DFT results

orthorhombic Ag2Li3F5 (#71), -1.6% biaxial strain in the (001) plane by DFT (PBEsol) -> longest distance from Ag to its first shell of neighbours 2.642 Å, strain normal to the (001) plane 1.377 %
Ag3VO4 (P-1) by r2SCAN meta-GGA -> longest distance from Ag to its first shell of neighbours 2.385 Å
orthorhombic SnCu2Ag (#25), -2.25% uniaxial strain along [001] by DFT (PBEsol) -> longest distance from Ag to its first shell of neighbours 2.946 Å, mean transverse strain 0.841 %
orthorhombic AgCoGe2 (#31), at 1.5 GPa by DFT (PBEsol) -> longest distance from Ag to its first shell of neighbours 2.834 Å, change in volume -1.218 %
CoAu2Ag (Pmm2), +0.5% biaxial strain in the (001) plane by DFT (PBE) -> longest distance from Ag to its first shell of neighbours 2.930 Å, strain normal to the (001) plane -0.658 %
monoclinic silver plumbite (Ag2PbO2) (#15), -3% biaxial strain in the (001) plane by r2SCAN meta-GGA -> longest distance from Ag to its first shell of neighbours 2.098 Å, strain normal to the (001) plane 3.234 %
LiAgF4 (P21/c), +4.5% uniaxial strain along [100] by DFT (PBEsol) -> longest distance from Ag to its first shell of neighbours 1.933 Å, mean transverse strain -1.378 %
orthorhombic Sn8AgAu (#21), -1.5% biaxial strain in the (001) plane by DFT (PBEsol) -> longest distance from Ag to its first shell of neighbours 2.886 Å, strain normal to the (001) plane 1.649 %
orthorhombic Sn2NiAg5 (#59) by DFT (PBEsol) -> longest distance from Ag to its first shell of neighbours 3.087 Å
orthorhombic AlCuAgPt (#47), +1% biaxial strain in the (001) plane by DFT (PBEsol) -> longest distance from Ag to its first shell of neighbours 2.811 Å
Ag3Sb (Pmm2), +2% uniaxial strain along [001] by r2SCAN meta-GGA -> longest distance from Ag to its first shell of neighbours 3.243 Å, mean transverse strain -0.825 %
Cu2Ag5In3 (Pm), -3% biaxial strain in the (001) plane by DFT (PBE) -> longest distance from Ag to its first shell of neighbours 3.494 Å, strain normal to the (001) plane 3.716 %
orthorhombic Al4ZnAg2Pd (#38) by DFT (PBEsol) -> longest distance from Ag to its first shell of neighbours 2.996 Å
orthorhombic Sn3Cu6Ag6Sb (#25), -1.5% biaxial strain in the (001) plane by DFT (PBEsol) -> longest distance from Ag to its first shell of neighbours 3.172 Å, strain normal to the (001) plane 2.636 %
orthorhombic Ag3Au (#59), +2.4% uniaxial strain along [010] by DFT (PBEsol) -> longest distance from Ag to its first shell of neighbours 2.929 Å, mean transverse strain -0.680 %